1. GeSi₂C₂Sn (space group Cm), uniaxially strained by -3% along [001], zero transverse strain: GGA-PBEsol D(E) averaged from about 0.2 eV below to about 0.2 eV above EF 0.093 states/eV per atom, strain energy 9.422 meV/atom, uniaxial stress (tension positive) -6.682 GPa
2. TiSiN (space group I4₁md), biaxial ε∥ = +0.8%, (001) plane: r²SCAN D(E) averaged from about 0.2 eV below to about 0.2 eV above EF 0.257 states/eV per atom, spin polarisation of the electronic states near the Fermi level 31.96 %, maximum atom-resolved spin moment 0.738 Bohr magnetons, strain energy 1.230 meV/atom, average in-plane normal stress (+ tensile, − compressive) 2.244 GPa
3. Ti₃Co₂NiSi₃ (space group Amm2), biaxial ε∥ = +2.25%, (001) plane: r²SCAN D(E) averaged from about 0.2 eV below to about 0.2 eV above EF 0.644 states/eV per atom
4. Al3Ni (space group Pm-3m): LAK D(E) averaged from about 0.2 eV below to about 0.2 eV above EF 0.477 states/eV per atom, mean Fermi speed 6.890 10⁵ m/s